DFT results

formula  symmetry  case  method  remark  result
orthorhombic TaNi3  -  (100) facet, film thickness 6.4 Å  DFT (PBE)  -  density of states within about 0.2 eV of the Fermi level 0.463 states/eV per atom
FeB-type manganese monoboride  Pnma  (001) facet, film thickness 4.1 Å  DFT (LDA)  doubtful  density of states within about 0.2 eV of the Fermi level 0.551 states/eV per atom; spin polarisation near the Fermi level 44.26 %; largest spin moment on one atom 2.482 μB
TaMoS4  C2/m  two-dimensional (2D) nanosheet, 1 ML  r2SCAN+D3(BJ)  -  density of states within about 0.2 eV of the Fermi level 0.397 states/eV per atom
NbW2  Fmmm  (100) facet, film thickness 8.0 Å  DFT (r2SCAN)  -  density of states within about 0.2 eV of the Fermi level 0.937 states/eV per atom
PtCu5  C2/m  (100) facet, film thickness 10.5 Å  AM05  -  density of states within about 0.2 eV of the Fermi level 0.364 states/eV per atom
Fe3Co2Ni  Cmmm  (010) facet, film thickness 17.5 Å  DFT (PBE)  -  density of states within about 0.2 eV of the Fermi level 0.981 states/eV per atom; spin polarisation near the Fermi level -69.77 %; largest spin moment on one atom 2.937 μB
cubic zirconium nitride  -  (001) facet, film thickness 11.4 Å  WC  -  density of states within about 0.2 eV of the Fermi level 0.339 states/eV per atom
B11 TiAg  -  (110) facet, film thickness 8.1 Å  DFT (PBEsol)  -  density of states within about 0.2 eV of the Fermi level 1.147 states/eV per atom
NbW2Mo2  Cm  (010) facet, film thickness 9.0 Å  DFT (PBE)  -  density of states within about 0.2 eV of the Fermi level 0.804 states/eV per atom
CoWP  Pnma  (010) facet, film thickness 7.4 Å  DFT (PBEsol)  -  density of states within about 0.2 eV of the Fermi level 0.931 states/eV per atom
LaCoSi  P4/nmm  (100) surface, 10.0 Å film  DFT (LDA)  -  density of states within about 0.2 eV of the Fermi level 0.561 states/eV per atom
Ti2Sn  P63/mmc  (11-20) facet, film thickness 7.0 Å  DFT (PBEsol)  -  density of states within about 0.2 eV of the Fermi level 1.322 states/eV per atom